Simulation summary

Within DFT-r2SCAN, Sr2RuO5 (Pnma) is found to have an electron mass (along a) of 6.6 m_e and an electron mass (along c) of 14 m_e. C13H13FN2OS (P-1) was studied in r2SCAN+rVV10, where its electron mass (at 5° from b) equals 10 m_e and its electron mass (at 15° from the normal to the bc plane) equals 36 m_e. Within r2SCAN+rVV10, rhombohedral Rb2ZnU3S8 (rubidium zinc uranium sulfide) (R3m) is found to have an electron mass (in the ab plane) of 1.9 m_e. monoclinic C7H5ClN2O (P21/c) was studied in r2SCAN+rVV10, where its electron mass (along b) equals 2.9 m_e and its electron mass (at 6° from a) equals 11 m_e. Within r2SCAN+rVV10, orthorhombic RbYHgTe3 (rubidium yttrium mercury telluride) (Cmcm) is found to have an electron mass (along a) of 0.20 m_e, an electron mass (along c) of 0.36 m_e and an electron mass (along b) of 0.51 m_e. monoclinic K4V2O7 (potassium vanadium oxide) (C2/m) was studied in DFT-r2SCAN, where its electron mass (along b) equals 4.0 m_e, its electron mass (at 8° from the normal to the bc plane) equals 4.8 m_e and its electron mass (at 8° from c) equals 8.6 m_e. rhombohedral YbBr3 (ytterbium bromide) (R-3) was studied in r2SCAN+rVV10, where its electron mass (in the ab plane) equals 19 m_e and its electron mass (along c) equals 5.0 m_e. monoclinic Ca3ReO6 (calcium rhenium oxide) (P21/c) was studied in DFT-r2SCAN, where its electron mass (along b) equals 1.5 m_e, its electron mass (along a) equals 1.7 m_e and its electron mass (normal to the ab plane) equals 9.1 m_e.